Simulation summary

Crystal	Symmetry	Case	Theory	Result
InGaTe3	P21/c	(010) surface, 8.1 Å film	HSE06	calculated direct band gap 1.790 eV
K2PtSb2(100) surface	Cmcm, No. 63	13.8 Å thin film	HSE06	electron affinity 2.13 eV